Calculated properties

Calculations on B on Ga's site next to interstitial Be in wurtzite GaN (P63mc) (charge +1, spin 1/2, about Cs symmetry, nucleus: Ga with 4 N at 1.93 to 2.08 Å, 2.5 Å from the atom with the most spin, mean of 2 alike) with r²SCAN on HSE06 geometries (remark: this charge is never the stable one) yield a C_Q(⁶⁹Ga) of 29.6 MHz and an integrated spin magnetization in the atom's Voronoi volume of 0.033 electrons.